First-principles data

hexagonal GaN, Hg substitutional on Ga (Hg_Ga), charge 0, spin 1/2, about Cs symmetry, nucleus: Ga with 4 N at 1.92 to 1.95 Å, 4.79 Å from the atom with the most spin, mean of 2 alike
functional: PBEsol on HSE06 geometries
⁶⁹Ga quadrupolar coupling constant CQ: -8.25 MHz
spin-up minus spin-down electron count in the atom's Voronoi cell: 0.001 electrons

beta-Ga2O3 (C2/m, no. 12), Cd substitutional on Ga (Cd_Ga), charge 0, spin 1/2, on the Ga site with 6 O at a mean 2.00 Å, about C1 symmetry, nucleus: Ga with 4 O at 1.82 to 1.88 Å, 1.88 Å from the atom with the most spin
functional: DD-PBE0 on HSE06 geometries
⁶⁹Ga quadrupolar coupling constant CQ: 17.8 MHz
spin-up minus spin-down electron count in the atom's Voronoi cell: -0.004 electrons